{"formula": "ordered Mo2Se0.5S0.5", "sg": "P3m1, No. 156", "xc": "LDA", "volume [Å³ per atom]": 15.5}